DFT results

A Zn atom (neighbours O at 1.96, 1.98 and 1.98 Å; nearest metal Zn at 2.94 Å; 1.77 Å from the defect) at an O vacancy (charge +1; the missing O was bonded to 2 Ga and 1 Zn; nearest metals Zn at 1.8 Å, Ga at 1.8 Å, Ga at 2.8 Å, Ga at 3.7 Å and In at 3.9 Å) in reduced-density amorphous InGaZnO4 (ρ = 5.24 g cm⁻³) was studied in r2SCAN (remark: not checked against measurements; a learned potential made the glass; the isotropic part lacks core polarization; this form is never the stable one in HSE06), where its isotropic ⁶⁷Zn hyperfine coupling equals 90.0 MHz, its principal ⁶⁷Zn hyperfine value (smallest in size) equals 84.0 MHz, its principal ⁶⁷Zn hyperfine value (middle in size) equals 88.0 MHz and its principal ⁶⁷Zn hyperfine value (largest in size) equals 100 MHz.